r2SCAN+rVV10 predicts that a surface Ta atom (bonded to 3 N, and to Si and Cl of the adsorbate; level with the adsorbate-free surface's top heavy atom) beside reacted SiMe3Cl (split into C2H6Si (on Ta), CH3 (on Ta) and Cl (on Ta)) on bare θ-TaN(0001), ending in Ta (coverage 1.12 per nm²) (remark: the surface is metastable, as it has a lower form; other products may be lower) has a shortest bond length Ta-N of 2.23 Å, a longest bond length Ta-N of 2.26 Å, a bond length Ta-Si (to the adsorbate) of 2.62 Å and a bond length Ta-Cl (to the adsorbate) of 2.65 Å.